A nanosheet of Mo₂S₃Se (P2₁/m) (3-layer) was studied in rev-vdW-DF2 (remark: doubtful), where its CBM effective mass equals 0.63 m_0.
Within DFT-r2SCAN, a nanosheet of Mo₄S₆TeSe is found to have a CBM effective mass of 0.48 m_0.
A sheet of Mo2S3Te (Cm) (2 layers) was studied in PBE+D3(BJ), where its CBM effective mass equals 0.64 m_0.
Within mBJ, Sc6Al3InN10 (Amm2) is found to have a CBM effective mass of 0.40 m_0.
BaSr2ZrTi2O9 (P-3m1) was studied in DFT-PBEsol, where its CBM effective mass equals 0.58 m_0.
Within r²SCAN+rVV10, Sn₃SSe₅ (Cm) is found to have a CBM effective mass of 0.34 m_0.
Bi₂Sb₂STe₅ (Pm) was studied in PBE+D3 (remark: doubtful: the gap is so narrow that the bands may be inverted), where its CBM effective mass equals 0.21 m_0.
VSn₃O₈ (Immm) was studied in DFT-r2SCAN, where its CBM effective mass equals 2.96 m_0.
In₃GaSe₃S (Pm) was studied in PBE+D3(BJ), where its CBM effective mass equals 0.09 m_0.
Within rev-vdW-DF2, GeTiO₃ (R-3) is found to have a CBM effective mass of 1.55 m_0.
A sheet of Sn3Se2S4 (P-1) (2 layers) was studied in PBEsol+D3 (remark: doubtful), where its CBM effective mass equals 0.34 m_0.
Within AM05, SnGe₅Si₁₀ (P1) (remark: doubtful) is found to have a CBM effective mass of 0.23 m_0.
Within PBE+D3(BJ), InGa₅Te₆ (Cm) is found to have a CBM effective mass of 0.15 m_0.
Within DFT-PBEsol, Y₂Ga₂AlN₅ (Cm) is found to have a CBM effective mass of 0.80 m_0.
Within GLLB-SC, WMoS₂Se₂ (Pm) (remark: doubtful) is found to have a CBM effective mass of 0.63 m_0.
Within r²SCAN+D3(BJ), a nanosheet of MoSeTe (P-3m1) (layer count 1) is found to have a CBM effective mass of 0.57 m_0.